Relaxed structures from a DFT study of MgCp2 adsorbed on bare Ti(0001)

They can include metastable forms and reference structures, such as a clean host or a free molecule. Learned potentials proposed many of the starting structures, and made any amorphous part.

A slab (C10H10MgTi64, net moment 5.8 μB), relaxed in r2SCAN+rVV10 with the first 32 atoms held:
85
Lattice="11.7103 0 0 -5.8552 10.1414 0 0 0 28" pbc="T T F"
Ti 0 1.69 5
Ti 2.928 1.69 5
Ti 5.855 1.69 5
Ti 8.783 1.69 5
Ti -1.464 4.226 5
Ti 1.464 4.226 5
Ti 4.391 4.226 5
Ti 7.319 4.226 5
Ti -2.928 6.761 5
Ti 0 6.761 5
Ti 2.928 6.761 5
Ti 5.855 6.761 5
Ti -4.391 9.296 5
Ti -1.464 9.296 5
Ti 1.464 9.296 5
Ti 4.391 9.296 5
Ti 1.464 0.845 7.313
Ti 4.391 0.845 7.313
Ti 7.319 0.845 7.313
Ti 10.246 0.845 7.313
Ti 0 3.381 7.313
Ti 2.928 3.381 7.313
Ti 5.855 3.381 7.313
Ti 8.783 3.381 7.313
Ti -1.464 5.916 7.313
Ti 1.464 5.916 7.313
Ti 4.391 5.916 7.313
Ti 7.319 5.916 7.313
Ti -2.928 8.451 7.313
Ti 0 8.451 7.313
Ti 2.928 8.451 7.313
Ti 5.855 8.451 7.313
Ti 3.045 1.746 9.631
Ti -0.033 1.786 9.727
Ti 7.303 4.244 9.745
Ti 2.931 6.791 9.749
Ti -4.413 9.102 9.65
Ti 5.916 1.673 9.767
Ti 8.825 1.662 9.787
Ti 1.444 4.213 9.789
Ti 4.315 4.229 9.809
Ti -1.408 4.258 9.782
Ti -2.896 6.735 9.78
Ti 5.765 6.735 9.792
Ti -0.028 6.814 9.768
Ti 1.441 9.323 9.762
Ti -1.574 9.362 9.814
Ti 4.461 9.395 9.783
Ti 1.571 0.664 11.64
Ti 5.834 3.399 11.928
Ti 8.767 3.423 11.908
Ti 1.443 5.949 11.917
Ti 7.283 5.959 11.947
Ti 2.94 8.503 11.911
Ti 7.383 0.867 11.992
Ti 4.399 0.99 11.991
Ti 2.752 3.216 12.033
Ti -1.438 5.921 11.993
Ti 4.3 5.887 12.006
Ti -2.961 8.455 12.014
Ti -0.041 8.532 11.964
Ti 5.816 8.469 11.975
Ti 10.408 0.926 12.075
Ti -0.004 3.324 12.107
C 1.913 0.017 13.584
C 0.372 0.228 13.562
C 2.507 1.459 13.575
C 0.028 1.724 13.793
C 1.373 2.506 13.776
H 5.653 9.621 14.136
H 3.425 1.575 14.176
H -3.518 9.425 14.291
H -0.63 1.964 14.647
H 1.492 3.221 14.608
Mg 1.322 1.054 15.546
H -3.483 8.829 17.114
H 3.788 0.966 17.289
C -3.888 9.818 17.274
C 2.714 0.879 17.366
H 5.63 9.434 17.457
C -5.26 10.137 17.451
C 1.805 1.944 17.602
C 0.494 1.398 17.655
H 2.066 2.983 17.742
H -0.416 1.949 17.844

A slab (C10H10MgTi64, net moment 5.9 μB), relaxed in r2SCAN+rVV10 with the first 32 atoms held:
85
Lattice="11.7103 0 0 -5.8552 10.1414 0 0 0 28" pbc="T T F"
Ti 0 1.69 5
Ti 2.928 1.69 5
Ti 5.855 1.69 5
Ti 8.783 1.69 5
Ti -1.464 4.226 5
Ti 1.464 4.226 5
Ti 4.391 4.226 5
Ti 7.319 4.226 5
Ti -2.928 6.761 5
Ti 0 6.761 5
Ti 2.928 6.761 5
Ti 5.855 6.761 5
Ti -4.391 9.296 5
Ti -1.464 9.296 5
Ti 1.464 9.296 5
Ti 4.391 9.296 5
Ti 1.464 0.845 7.313
Ti 4.391 0.845 7.313
Ti 7.319 0.845 7.313
Ti 10.246 0.845 7.313
Ti 0 3.381 7.313
Ti 2.928 3.381 7.313
Ti 5.855 3.381 7.313
Ti 8.783 3.381 7.313
Ti -1.464 5.916 7.313
Ti 1.464 5.916 7.313
Ti 4.391 5.916 7.313
Ti 7.319 5.916 7.313
Ti -2.928 8.451 7.313
Ti 0 8.451 7.313
Ti 2.928 8.451 7.313
Ti 5.855 8.451 7.313
Ti 4.283 9.357 9.631
Ti 5.882 1.71 9.744
Ti -1.455 4.26 9.748
Ti 5.886 6.566 9.65
Ti -4.346 9.389 9.726
Ti 0.024 1.678 9.791
Ti 2.879 1.726 9.782
Ti 8.866 1.692 9.807
Ti 4.365 4.197 9.778
Ti 7.415 4.204 9.791
Ti 1.504 4.278 9.769
Ti 0.033 6.789 9.763
Ti 3.046 6.832 9.812
Ti -2.989 6.858 9.785
Ti -1.499 9.266 9.789
Ti 1.409 9.284 9.766
Ti 5.753 8.27 11.64
Ti 4.412 0.885 11.906
Ti 7.346 0.866 11.929
Ti 0.029 3.415 11.918
Ti 5.897 3.425 11.947
Ti -1.465 5.97 11.912
Ti 10.424 0.683 12.036
Ti 2.911 3.384 11.996
Ti 8.882 3.354 12.001
Ti 4.43 5.919 12.009
Ti 7.363 5.934 11.977
Ti 1.516 5.998 11.965
Ti -0.056 8.473 11.992
Ti 2.926 8.595 11.987
Ti 1.474 0.787 12.105
Ti -3.081 8.531 12.079
C 5.415 7.619 13.582
C 6.955 7.833 13.562
C 4.817 9.06 13.574
C -4.415 9.33 13.791
C -5.761 10.108 13.774
H 7.53 7.088 14.14
H 3.9 9.173 14.178
H 4.989 6.884 14.287
H -0.026 0.682 14.605
H -3.758 9.571 14.646
Mg 6.003 8.658 15.545
H 4.523 6.559 17.146
C 5.146 7.429 17.292
H 7.202 6.562 17.363
C 6.561 7.431 17.405
C 4.693 8.767 17.428
H 3.664 9.093 17.408
C -4.727 8.77 17.614
C 5.828 9.597 17.628
H -0.042 0.523 17.789
H -3.709 9.1 17.761

A slab (C10H10MgTi64, net moment 7.4 μB), relaxed in r2SCAN+rVV10 with the first 32 atoms held:
85
Lattice="11.7103 0 0 -5.8552 10.1414 0 0 0 28" pbc="T T F"
Ti 0 1.69 5
Ti 2.928 1.69 5
Ti 5.855 1.69 5
Ti 8.783 1.69 5
Ti -1.464 4.226 5
Ti 1.464 4.226 5
Ti 4.391 4.226 5
Ti 7.319 4.226 5
Ti -2.928 6.761 5
Ti 0 6.761 5
Ti 2.928 6.761 5
Ti 5.855 6.761 5
Ti -4.391 9.296 5
Ti -1.464 9.296 5
Ti 1.464 9.296 5
Ti 4.391 9.296 5
Ti 1.464 0.845 7.313
Ti 4.391 0.845 7.313
Ti 7.319 0.845 7.313
Ti 10.246 0.845 7.313
Ti 0 3.381 7.313
Ti 2.928 3.381 7.313
Ti 5.855 3.381 7.313
Ti 8.783 3.381 7.313
Ti -1.464 5.916 7.313
Ti 1.464 5.916 7.313
Ti 4.391 5.916 7.313
Ti 7.319 5.916 7.313
Ti -2.928 8.451 7.313
Ti 0 8.451 7.313
Ti 2.928 8.451 7.313
Ti 5.855 8.451 7.313
Ti 3.044 1.764 9.611
Ti -4.397 9.156 9.611
Ti -0.128 1.764 9.688
Ti 0.016 6.815 9.696
Ti 1.427 9.256 9.695
Ti 5.794 1.639 9.759
Ti 8.804 1.665 9.77
Ti 1.406 4.138 9.787
Ti -1.43 4.221 9.77
Ti 7.389 4.184 9.781
Ti 4.373 4.285 9.773
Ti 2.975 6.735 9.751
Ti 5.795 6.743 9.772
Ti -2.915 6.837 9.758
Ti -1.57 9.357 9.758
Ti 4.437 9.391 9.788
Ti 1.497 0.822 11.498
Ti 7.336 0.815 11.825
Ti -1.428 5.917 11.825
Ti 2.911 3.304 11.94
Ti 5.85 3.37 11.899
Ti 1.444 5.924 11.877
Ti 7.324 5.923 11.899
Ti 2.91 8.463 11.878
Ti 5.911 8.498 11.936
Ti 8.892 3.319 12.041
Ti 4.381 5.92 12.034
Ti -0.15 8.541 11.994
Ti 4.295 0.812 12.287
Ti 10.349 0.851 12.303
Ti 0.045 3.283 12.301
Ti -2.946 8.546 12.283
C 10.134 2.6 13.883
C -1.352 9.229 13.878
H 9.158 3.168 14.047
H -0.372 8.671 14.038
Mg 1.484 0.838 14.168
C 4.441 0.466 14.458
H 9.265 0.623 14.538
H 5.346 1.079 14.524
C 10.174 1.225 14.465
C -0.36 3.243 14.466
H -0.286 4.33 14.542
H -2.635 7.484 14.511
C -2.568 8.575 14.453
C 3.46 0.47 15.522
C -0.537 1.194 15.509
C 0.157 2.388 15.511
C -3.079 9.411 15.517
H 11.313 0.365 16.193
H 3.323 1.286 16.222
H 0.943 2.676 16.2
H -3.857 9.111 16.209

A slab (C10H10MgTi64, net moment 9.4 μB), relaxed in r2SCAN+rVV10 with the first 32 atoms held:
85
Lattice="11.7103 0 0 -5.8552 10.1414 0 0 0 28" pbc="T T F"
Ti 0 1.69 5
Ti 2.928 1.69 5
Ti 5.855 1.69 5
Ti 8.783 1.69 5
Ti -1.464 4.226 5
Ti 1.464 4.226 5
Ti 4.391 4.226 5
Ti 7.319 4.226 5
Ti -2.928 6.761 5
Ti 0 6.761 5
Ti 2.928 6.761 5
Ti 5.855 6.761 5
Ti -4.391 9.296 5
Ti -1.464 9.296 5
Ti 1.464 9.296 5
Ti 4.391 9.296 5
Ti 1.464 0.845 7.313
Ti 4.391 0.845 7.313
Ti 7.319 0.845 7.313
Ti 10.246 0.845 7.313
Ti 0 3.381 7.313
Ti 2.928 3.381 7.313
Ti 5.855 3.381 7.313
Ti 8.783 3.381 7.313
Ti -1.464 5.916 7.313
Ti 1.464 5.916 7.313
Ti 4.391 5.916 7.313
Ti 7.319 5.916 7.313
Ti -2.928 8.451 7.313
Ti 0 8.451 7.313
Ti 2.928 8.451 7.313
Ti 5.855 8.451 7.313
Ti 2.893 1.632 9.604
Ti 5.884 1.737 9.712
Ti 1.369 4.327 9.748
Ti 4.508 4.258 9.696
Ti 1.343 9.348 9.732
Ti 4.406 9.309 9.737
Ti 8.773 1.644 9.775
Ti 0.094 1.72 9.805
Ti -1.453 4.112 9.75
Ti 7.378 4.215 9.769
Ti 2.921 6.654 9.764
Ti -2.983 6.777 9.757
Ti 0.128 6.814 9.849
Ti 5.79 6.758 9.779
Ti -1.486 9.162 9.765
Ti -4.344 9.281 9.8
Ti 2.98 3.34 11.706
Ti 4.388 0.867 11.813
Ti -1.444 5.883 11.848
Ti 10.305 0.902 11.938
Ti 7.251 5.898 11.939
Ti 2.809 8.454 11.887
Ti 5.855 8.455 11.931
Ti 1.577 0.806 12.006
Ti 7.307 0.847 12.004
Ti 8.783 3.349 11.97
Ti 5.852 3.377 11.962
Ti 0.116 3.458 12.068
Ti 4.281 5.898 12.07
Ti -2.873 8.384 12.133
Ti -0.083 8.514 12.152
Ti 1.505 5.864 12.3
H -0.185 5.144 13.013
H 2.927 6.977 13.042
H -1.461 7.361 12.999
H 1.495 9.308 13.043
C 1.835 3.816 13.518
C 3.099 4.58 13.491
C -2.866 10.101 13.481
C -1.425 9.769 13.554
Mg 3.664 2.242 14.327
C 2.563 0.219 14.835
C 3.579 4.628 14.848
C 1.595 3.481 14.894
C -1.043 9.949 14.915
H 1.541 0.399 15.146
H 4.474 5.138 15.183
H 0.733 2.942 15.268
H -0.039 9.825 15.3
C 3.682 0.155 15.69
C 2.644 3.983 15.69
H 3.668 0.298 16.764
H 2.724 3.889 16.767

A slab (C10H10MgTi64, net moment 9.7 μB), relaxed in r2SCAN+rVV10 with the first 32 atoms held:
85
Lattice="11.7103 0 0 -5.8552 10.1414 0 0 0 28" pbc="T T F"
Ti 0 1.69 5
Ti 2.928 1.69 5
Ti 5.855 1.69 5
Ti 8.783 1.69 5
Ti -1.464 4.226 5
Ti 1.464 4.226 5
Ti 4.391 4.226 5
Ti 7.319 4.226 5
Ti -2.928 6.761 5
Ti 0 6.761 5
Ti 2.928 6.761 5
Ti 5.855 6.761 5
Ti -4.391 9.296 5
Ti -1.464 9.296 5
Ti 1.464 9.296 5
Ti 4.391 9.296 5
Ti 1.464 0.845 7.313
Ti 4.391 0.845 7.313
Ti 7.319 0.845 7.313
Ti 10.246 0.845 7.313
Ti 0 3.381 7.313
Ti 2.928 3.381 7.313
Ti 5.855 3.381 7.313
Ti 8.783 3.381 7.313
Ti -1.464 5.916 7.313
Ti 1.464 5.916 7.313
Ti 4.391 5.916 7.313
Ti 7.319 5.916 7.313
Ti -2.928 8.451 7.313
Ti 0 8.451 7.313
Ti 2.928 8.451 7.313
Ti 5.855 8.451 7.313
Ti 4.474 4.221 9.584
Ti 2.924 1.525 9.739
Ti 8.758 1.693 9.715
Ti 1.405 4.349 9.697
Ti -0.025 6.759 9.706
Ti 2.896 6.806 9.723
Ti 5.971 6.827 9.737
Ti 4.38 9.217 9.726
Ti -1.436 9.272 9.744
Ti 5.763 1.698 9.791
Ti 0.154 1.771 9.751
Ti -1.421 4.123 9.843
Ti 7.258 4.175 9.826
Ti -2.911 6.65 9.779
Ti 1.488 9.27 9.805
Ti -4.515 9.361 9.84
Ti 2.947 3.431 11.665
Ti 4.383 5.866 11.775
Ti 7.283 0.875 11.917
Ti 10.338 0.888 11.851
Ti -3.011 8.431 11.898
Ti 4.345 0.735 12.033
Ti 8.754 3.383 11.981
Ti -1.377 5.872 11.989
Ti 7.276 5.863 11.995
Ti 1.512 6.054 12.008
Ti -0.015 8.389 11.96
Ti 0.212 3.328 12.122
Ti 5.653 3.347 12.055
Ti 5.7 8.437 12.087
Ti 2.975 8.521 12.138
Ti 1.501 0.866 12.217
H 4.373 9.561 13.018
H -0.111 1.631 13.054
H 0.007 6.749 13.058
H -2.919 9.954 13.058
C 3.641 2.365 13.409
C 2.194 2.772 13.535
C 2.946 6.835 13.512
C 4.383 7.177 13.494
Mg 3.717 4.62 14.3
C 4.15 2.299 14.747
C 4.856 6.987 14.831
C 1.948 2.898 14.93
C 2.606 6.562 14.89
H 5.151 1.986 15.02
H 5.88 7.125 15.158
H 1.607 6.372 15.26
H 0.995 3.168 15.37
C 3.12 2.623 15.662
C 3.78 6.63 15.673
H 3.213 2.643 16.741
H 3.838 6.481 16.745

A slab (C10H10MgTi64, net moment 8.4 μB), relaxed in r2SCAN+rVV10 with the first 32 atoms held:
85
Lattice="11.7103 0 0 -5.8552 10.1414 0 0 0 28" pbc="T T F"
Ti 0 1.69 5
Ti 2.928 1.69 5
Ti 5.855 1.69 5
Ti 8.783 1.69 5
Ti -1.464 4.226 5
Ti 1.464 4.226 5
Ti 4.391 4.226 5
Ti 7.319 4.226 5
Ti -2.928 6.761 5
Ti 0 6.761 5
Ti 2.928 6.761 5
Ti 5.855 6.761 5
Ti -4.391 9.296 5
Ti -1.464 9.296 5
Ti 1.464 9.296 5
Ti 4.391 9.296 5
Ti 1.464 0.845 7.313
Ti 4.391 0.845 7.313
Ti 7.319 0.845 7.313
Ti 10.246 0.845 7.313
Ti 0 3.381 7.313
Ti 2.928 3.381 7.313
Ti 5.855 3.381 7.313
Ti 8.783 3.381 7.313
Ti -1.464 5.916 7.313
Ti 1.464 5.916 7.313
Ti 4.391 5.916 7.313
Ti 7.319 5.916 7.313
Ti -2.928 8.451 7.313
Ti 0 8.451 7.313
Ti 2.928 8.451 7.313
Ti 5.855 8.451 7.313
Ti 4.506 9.345 9.561
Ti 1.36 9.381 9.619
Ti -1.492 4.244 9.716
Ti 7.359 4.182 9.706
Ti 2.931 6.575 9.688
Ti 5.746 6.702 9.748
Ti 8.825 1.582 9.788
Ti -0.059 1.693 9.758
Ti 2.916 1.717 9.816
Ti 5.92 1.667 9.78
Ti 1.395 4.224 9.837
Ti 4.396 4.233 9.775
Ti -2.975 6.837 9.766
Ti 0.128 6.796 9.761
Ti -1.472 9.232 9.781
Ti -4.34 9.331 9.791
Ti 2.951 8.428 11.482
Ti -1.431 5.966 11.843
Ti 5.845 8.374 11.825
Ti 4.411 0.817 11.949
Ti 5.852 3.389 11.87
Ti 7.308 5.867 11.874
Ti 1.337 0.941 12.044
Ti -0.143 3.314 11.996
Ti 8.825 3.282 11.979
Ti 2.934 3.474 12.04
Ti -2.92 8.5 12.027
Ti 0.112 8.478 11.959
Ti 7.465 0.811 12.117
Ti 10.229 0.616 12.231
Ti 4.32 5.917 12.288
Ti 1.483 5.954 12.272
H 4.246 8.842 12.756
C 8.999 1.833 13.833
C -1.515 2.8 13.75
C -0.336 1.832 13.871
C 2.88 4.939 13.899
H 2.937 3.821 14.077
H 8.043 2.254 14.179
Mg 2.608 8.726 14.187
H 0.592 2.199 14.323
C 9.411 0.548 14.431
C 10.82 0.585 14.431
C 4.015 5.755 14.44
H -1.531 3.598 14.506
C 1.665 5.604 14.458
H 5.002 5.309 14.591
H 0.757 5.035 14.652
H 5.608 9.941 14.816
C 2.097 6.621 15.393
C 3.478 6.704 15.387
H 4.085 7.329 16.035
H 1.426 7.157 16.057

A slab (C10H10MgTi64, net moment 9.7 μB), relaxed in rev-vdW-DF2 with the first 32 atoms held:
85
Lattice="11.6682 0 0 -5.8341 10.1049 0 0 0 27.8992" pbc="T T F"
Ti 0 1.684 4.982
Ti 2.917 1.684 4.982
Ti 5.834 1.684 4.982
Ti 8.751 1.684 4.982
Ti -1.459 4.211 4.982
Ti 1.459 4.211 4.982
Ti 4.375 4.211 4.982
Ti 7.293 4.211 4.982
Ti -2.917 6.737 4.982
Ti 0 6.737 4.982
Ti 2.917 6.737 4.982
Ti 5.834 6.737 4.982
Ti -4.375 9.262 4.982
Ti -1.459 9.262 4.982
Ti 1.459 9.262 4.982
Ti 4.375 9.262 4.982
Ti 1.459 0.842 7.287
Ti 4.375 0.842 7.287
Ti 7.293 0.842 7.287
Ti 10.209 0.842 7.287
Ti 0 3.369 7.287
Ti 2.918 3.369 7.287
Ti 5.834 3.369 7.287
Ti 8.751 3.369 7.287
Ti -1.459 5.895 7.287
Ti 1.459 5.895 7.287
Ti 4.375 5.895 7.287
Ti 7.293 5.895 7.287
Ti -2.917 8.421 7.287
Ti 0 8.421 7.287
Ti 2.918 8.421 7.287
Ti 5.834 8.421 7.287
Ti 3.057 1.78 9.555
Ti 7.246 4.237 9.645
Ti -4.404 9.046 9.57
Ti 8.759 1.625 9.695
Ti 5.899 1.662 9.65
Ti -0.083 1.806 9.654
Ti 1.42 4.167 9.692
Ti -1.398 4.263 9.699
Ti 4.255 4.26 9.723
Ti -2.874 6.684 9.669
Ti 5.713 6.705 9.687
Ti -0.059 6.785 9.688
Ti 2.911 6.767 9.663
Ti -1.596 9.345 9.746
Ti 1.42 9.308 9.679
Ti 4.462 9.367 9.702
Ti 1.566 0.655 11.53
Ti 5.769 3.373 11.782
Ti 8.72 3.399 11.759
Ti 1.435 5.904 11.781
Ti 7.26 5.946 11.809
Ti -0.029 8.477 11.836
Ti 2.915 8.467 11.781
Ti 7.308 0.871 11.897
Ti 4.387 1.004 11.876
Ti -1.439 5.887 11.907
Ti 4.28 5.9 11.905
Ti -2.975 8.372 11.89
Ti 5.787 8.421 11.889
Ti 10.344 0.936 11.987
Ti 2.717 3.208 11.973
Ti -0.032 3.317 12.074
C 0.343 0.192 13.452
C 2.484 1.386 13.467
C -3.964 10.061 13.47
C 0.019 1.683 13.723
C 1.37 2.445 13.713
H 3.443 1.491 14.027
H 5.561 9.529 13.982
H -3.523 9.276 14.128
H -0.656 1.921 14.574
H 1.513 3.162 14.55
Mg 1.323 0.949 15.481
H -4.864 8.504 17.088
H -2.382 9.575 17.061
C 2.522 0.014 17.216
C -4.62 9.555 17.23
C 0.284 0.499 17.483
C 2.402 1.413 17.458
H 3.223 2.123 17.53
H 10.874 0.389 17.576
C 1.018 1.714 17.624
H 0.598 2.692 17.848

A slab (C10H10MgTi64, net moment 2.9 μB), relaxed in vdW-DF2 with the first 32 atoms held:
85
Lattice="11.8977 0 0 -5.9488 10.3037 0 0 0 28.448" pbc="T T F"
Ti 0 1.717 5.08
Ti 2.975 1.717 5.08
Ti 5.949 1.717 5.08
Ti 8.924 1.717 5.08
Ti -1.487 4.294 5.08
Ti 1.487 4.294 5.08
Ti 4.461 4.294 5.08
Ti 7.436 4.294 5.08
Ti -2.975 6.869 5.08
Ti 0 6.869 5.08
Ti 2.975 6.869 5.08
Ti 5.949 6.869 5.08
Ti -4.461 9.445 5.08
Ti -1.487 9.445 5.08
Ti 1.487 9.445 5.08
Ti 4.461 9.445 5.08
Ti 1.487 0.859 7.43
Ti 4.461 0.859 7.43
Ti 7.436 0.859 7.43
Ti 10.41 0.859 7.43
Ti 0 3.435 7.43
Ti 2.975 3.435 7.43
Ti 5.949 3.435 7.43
Ti 8.924 3.435 7.43
Ti -1.487 6.011 7.43
Ti 1.487 6.011 7.43
Ti 4.461 6.011 7.43
Ti 7.436 6.011 7.43
Ti -2.975 8.586 7.43
Ti 0 8.586 7.43
Ti 2.975 8.586 7.43
Ti 5.949 8.586 7.43
Ti 6.014 1.704 9.831
Ti 3.1 1.813 9.756
Ti 7.396 4.319 9.826
Ti -4.494 9.228 9.776
Ti 8.946 1.673 9.888
Ti -0.056 1.826 9.862
Ti -1.437 4.334 9.884
Ti 1.452 4.273 9.892
Ti 4.347 4.333 9.915
Ti -2.931 6.826 9.855
Ti 5.829 6.833 9.866
Ti -0.052 6.914 9.871
Ti 2.963 6.904 9.85
Ti 1.447 9.495 9.863
Ti 4.531 9.544 9.895
Ti -1.634 9.522 9.952
Ti 1.637 0.643 11.805
Ti 5.899 3.445 12.013
Ti 8.882 3.477 12
Ti 1.463 6.043 12.026
Ti 7.396 6.059 12.029
Ti 2.959 8.636 12.016
Ti 7.462 0.894 12.116
Ti 4.495 1.03 12.097
Ti -1.469 6.005 12.123
Ti 4.362 6.017 12.124
Ti -3.042 8.517 12.142
Ti -0.024 8.642 12.062
Ti 5.886 8.562 12.114
Ti 10.555 0.95 12.213
Ti 2.778 3.283 12.205
Ti -0.033 3.405 12.283
C 1.854 0.03 13.834
C 0.319 0.259 13.789
C 2.483 1.456 13.804
C -0.003 1.773 14.005
C 1.363 2.536 13.996
H 5.662 9.831 14.343
H 3.419 1.577 14.366
H -3.672 9.567 14.499
H -0.688 2.038 14.825
H 1.497 3.268 14.807
Mg 1.274 1.088 15.833
H -3.182 9.344 17.545
H 6.023 9.293 17.705
C -5.253 10.175 17.738
C -3.827 10.203 17.657
C 2.546 1.259 17.779
H 3.568 1.606 17.782
C 0.237 1.215 17.914
C 1.38 2.073 17.939
H -0.79 1.524 18.039
H 1.369 3.142 18.087

A slab (C10H10MgTi64, net moment 8.8 μB), relaxed in rev-vdW-DF2 with the first 32 atoms held:
85
Lattice="11.6682 0 0 -5.8341 10.1049 0 0 0 27.8992" pbc="T T F"
Ti 0 1.684 4.982
Ti 2.917 1.684 4.982
Ti 5.834 1.684 4.982
Ti 8.751 1.684 4.982
Ti -1.459 4.211 4.982
Ti 1.459 4.211 4.982
Ti 4.375 4.211 4.982
Ti 7.293 4.211 4.982
Ti -2.917 6.737 4.982
Ti 0 6.737 4.982
Ti 2.917 6.737 4.982
Ti 5.834 6.737 4.982
Ti -4.375 9.262 4.982
Ti -1.459 9.262 4.982
Ti 1.459 9.262 4.982
Ti 4.375 9.262 4.982
Ti 1.459 0.842 7.287
Ti 4.375 0.842 7.287
Ti 7.293 0.842 7.287
Ti 10.209 0.842 7.287
Ti 0 3.369 7.287
Ti 2.918 3.369 7.287
Ti 5.834 3.369 7.287
Ti 8.751 3.369 7.287
Ti -1.459 5.895 7.287
Ti 1.459 5.895 7.287
Ti 4.375 5.895 7.287
Ti 7.293 5.895 7.287
Ti -2.917 8.421 7.287
Ti 0 8.421 7.287
Ti 2.918 8.421 7.287
Ti 5.834 8.421 7.287
Ti 4.474 4.213 9.514
Ti 1.396 4.353 9.62
Ti -0.049 6.739 9.645
Ti 4.352 9.178 9.636
Ti -1.387 9.277 9.627
Ti 2.898 1.513 9.665
Ti 5.729 1.715 9.684
Ti 8.689 1.703 9.656
Ti 0.17 1.766 9.678
Ti 7.25 4.195 9.697
Ti -2.899 6.594 9.654
Ti 2.879 6.789 9.681
Ti 5.997 6.812 9.665
Ti 1.479 9.23 9.748
Ti -1.418 4.085 9.759
Ti -4.498 9.358 9.769
Ti 2.959 3.429 11.578
Ti 10.294 0.895 11.718
Ti 4.395 5.838 11.709
Ti -2.947 8.377 11.697
Ti 7.203 0.872 11.817
Ti 4.29 0.784 11.915
Ti 5.724 3.374 11.918
Ti 8.679 3.375 11.877
Ti -1.404 5.843 11.883
Ti 7.3 5.842 11.9
Ti 1.496 6.038 11.934
Ti -0.063 8.346 11.871
Ti 0.185 3.328 11.986
Ti 5.668 8.448 11.975
Ti 2.968 8.513 12.056
Ti 1.515 0.887 12.227
H -0.148 1.641 12.933
H 4.36 9.571 12.935
H -2.893 9.837 12.902
H -0.022 6.702 12.981
C 3.301 2.18 13.335
C 1.965 2.834 13.419
C 2.931 6.854 13.441
C 4.374 7.193 13.393
Mg 3.733 4.53 14.227
C 3.825 2.148 14.687
C 4.885 6.961 14.71
C 1.737 3.116 14.811
C 2.628 6.551 14.82
H 4.769 1.693 14.991
H 5.926 7.081 15.014
H 0.837 3.574 15.225
H 1.629 6.364 15.216
C 2.853 2.691 15.569
C 3.825 6.584 15.577
H 2.951 2.767 16.654
H 3.911 6.412 16.651

A slab (C10H10MgTi64, net moment 2.5 μB), relaxed in vdW-DF2 with the first 32 atoms held:
85
Lattice="11.8977 0 0 -5.9488 10.3037 0 0 0 28.448" pbc="T T F"
Ti 0 1.717 5.08
Ti 2.975 1.717 5.08
Ti 5.949 1.717 5.08
Ti 8.924 1.717 5.08
Ti -1.487 4.294 5.08
Ti 1.487 4.294 5.08
Ti 4.461 4.294 5.08
Ti 7.436 4.294 5.08
Ti -2.975 6.869 5.08
Ti 0 6.869 5.08
Ti 2.975 6.869 5.08
Ti 5.949 6.869 5.08
Ti -4.461 9.445 5.08
Ti -1.487 9.445 5.08
Ti 1.487 9.445 5.08
Ti 4.461 9.445 5.08
Ti 1.487 0.859 7.43
Ti 4.461 0.859 7.43
Ti 7.436 0.859 7.43
Ti 10.41 0.859 7.43
Ti 0 3.435 7.43
Ti 2.975 3.435 7.43
Ti 5.949 3.435 7.43
Ti 8.924 3.435 7.43
Ti -1.487 6.011 7.43
Ti 1.487 6.011 7.43
Ti 4.461 6.011 7.43
Ti 7.436 6.011 7.43
Ti -2.975 8.586 7.43
Ti 0 8.586 7.43
Ti 2.975 8.586 7.43
Ti 5.949 8.586 7.43
Ti 0.141 1.793 9.838
Ti 4.492 4.249 9.757
Ti 1.475 4.425 9.83
Ti -2.935 6.752 9.813
Ti -0.016 6.845 9.848
Ti 4.447 9.404 9.842
Ti -1.478 9.46 9.838
Ti 2.992 1.624 9.865
Ti 5.885 1.681 9.895
Ti 8.891 1.74 9.87
Ti -1.506 4.251 9.862
Ti 7.349 4.279 9.87
Ti 6.091 6.949 9.867
Ti 2.944 6.952 9.904
Ti 1.523 9.433 9.912
Ti -4.574 9.545 9.921
Ti -3.075 8.507 11.927
Ti 10.541 0.944 12.015
Ti 2.939 3.472 11.973
Ti 4.494 5.94 11.951
Ti 7.399 0.89 12.069
Ti 5.861 3.399 12.147
Ti 0.011 3.48 12.069
Ti 8.866 3.49 12.066
Ti -1.418 6.005 12.121
Ti 7.492 5.969 12.092
Ti -0.05 8.547 12.065
Ti 4.387 0.736 12.237
Ti 1.549 6.132 12.219
Ti 5.785 8.596 12.211
Ti 1.587 0.951 12.309
Ti 3.037 8.753 12.293
H -3.018 10 13.095
H -0.002 1.812 13.16
H -0.021 6.902 13.191
H 4.488 9.77 13.193
C 3.089 2.146 13.742
C 4.566 2.357 13.7
C 2.948 7.136 13.747
C 4.428 7.311 13.675
Mg 3.754 4.747 14.544
C 4.923 7.057 15
C 2.687 2.405 15.092
C 4.975 2.669 15.052
C 2.631 6.861 15.127
H 5.963 7.092 15.3
H 5.996 2.811 15.382
H 1.671 2.359 15.462
H 1.632 6.755 15.53
C 3.83 2.711 15.891
C 3.834 6.793 15.882
H 3.83 2.881 16.96
H 3.909 6.636 16.951
